Q: What does DFT (PBE) give for Ga substituting for Sn (site 1 of 2) in SnGeSiN4 in Pm (1 in 4) (remark: doubtful)?
A: The net spin magnetization integrated over the cell is 0.164 μB and the maximum local spin moment is 0.022 μB.